{"compound": "the Cu vacancy on fcc Cu(110)", "system": "ideal cut", "method": "DFT (r2SCAN)", "remark": "this method missed its lab check on pure metals' adatoms", "diffusion barrier Em along [-110] [eV]": 0.61, "defect formation energy plus migration barrier in the [-110] direction [eV]": 0.95, "energy barrier to migration at right angles to [-110] [eV]": 0.91, "E_f + Em for diffusion perpendicular to [-110] [eV]": 1.25}
{"compound": "RhSi", "space_group": "Pnma", "system": "Si on Rh's site paired with one Rh vacancy", "method": "DFT (r2SCAN)", "remark": "this method missed its lab check on diffusion in compounds; a lower path may exist", "migration barrier along c [eV]": 2.81, "Ea of diffusion along [001], formation energy included, stoichiometric material at 300 °C [eV]": 7.41, "c-direction migration barrier Em (reference: lowest metastable intermediate on the path) [eV]": 2.72}
{"compound": "AlRe2", "space_group": "I4/mmm", "system": "Re self-interstitial (Re_i)", "method": "RPBE", "remark": "the same calculation in r2SCAN missed its lab check on diffusion in compounds; a lower path may exist", "in-plane migration energy Em (⊥ c) [eV]": 0.80, "activation energy for diffusion in the basal plane (formation + migration), stoichiometric crystal at 300 °C [eV]": 8.45, "in-plane (basal) migration barrier Em (reference: lowest metastable intermediate on the path) [eV]": 0.32, "migration barrier along c [eV]": 0.79, "Ea of diffusion along [001], formation energy included, stoichiometric material at 300 °C [eV]": 8.44}
{"compound": "calcium disilicide", "space_group": "R-3m", "system": "Si vacancy (V_Si)", "method": "DFT (r2SCAN)", "remark": "this method missed its lab check on diffusion in compounds", "in-plane migration energy Em (⊥ c) [eV]": 0.36, "activation energy for diffusion in the basal plane (formation + migration), stoichiometric crystal at 300 °C [eV]": 1.35}
{"compound": "palladium monosilicide", "space_group": "Pnma", "system": "Pd vacancy (V_Pd)", "method": "DFT (r2SCAN)", "remark": "this method missed its lab check on diffusion in compounds", "Em along b [eV]": 1.58, "activation energy Q for diffusion ∥ b, defect formation energy plus migration barrier, stoichiometric compound at 300 °C [eV]": 2.38}
{"compound": "nickel monoaluminide", "space_group": "Pm-3m", "system": "Pd diffusion by exchange with a vacancy, occupying the Al lattice site, associated with a missing Al atom", "method": "optB86b-vdW on r2SCAN geometries", "remark": "not checked against measurements; an upper bound; activation energies built on it missed their lab check", "barrier to long-range 3D migration [eV]": 2.12, "peak energy of the highest impurity–vacancy exchange step, measured from the most strongly bound impurity–vacancy pair [eV]": 1.01}
{"compound": "HfO2", "space_group": "Pca21", "system": "F migration by the vacancy mechanism, path: the lowest for long-range travel along one line, on O's site, paired with a vacancy of O, charge +3", "method": "DFT (PBEsol)", "remark": "the pair may not be bound; not checked against measurements", "diffusion barrier [eV]": 0.56}
{"compound": "Al vacancy on Al-terminated D513 Ni2Al3(0001)", "system": "unreconstructed, termination with the lowest surface energy", "method": "DFT (r2SCAN)", "remark": "this method missed its lab check on pure metals' adatoms; this ideal face wouldn't be stable in equilibrium", "Em [eV]": 1.21, "E_f + Em, stoichiometric, 300 °C [eV]": 2.86}